Within rev-vdW-DF2, SiH2Cl2* on Si-terminated C54-TiSi2(111) with 1.7 preadsorbed C6H6* per nm² (1.82 nm² surface supercell) (remark: it may split as it lands) is found to have a minimum adsorbate–surface Si–Ti distance of 2.64 Å, a minimum Si-Si bond length between adsorbate and surface of 2.73 Å, a minimum adsorbate–surface H–Ti distance of 1.82 Å, a minimum adsorbate–surface H–Si distance of 1.83 Å, a longest intra-adsorbate Cl-Si bond length of 2.15 Å and a longest intra-adsorbate Si-H bond length of 1.83 Å.